[HSE06] Al₅GaCo₆ (Cmmm), neutral vacancy on the Co sublattice (V_{Co}) (next to 6 Al and 2 Ga), periodic cell with 36 atoms (remark: doubtful: the average over energy may be far from the value at the Fermi level itself, and can even change the other way): density of states within about 0.4 eV of the Fermi level = 0.195 states/eV per atom
[PET-OMat-S+D3(BJ) (machine-learned potential)] ZrCs₂O₃ (Cmcm), Zr-site Ta (Ta_{Zr}), 1-in-6 replacement: substitution energy = 0.93 eV
[PBEsol] HfSr₂S₄ (Pbam), S-site Te (Te_{S}) (next to 2 Hf), 1-in-16 replacement: computed widest gap near the Fermi level = 1.163 eV, computed gap between filled and empty levels = 1.163 eV
[PBEsol] (112̄0)-oriented PdCs₂TeO₆ surface (P3̄m1), 9.6 Å thick: ionization potential = 6.00 eV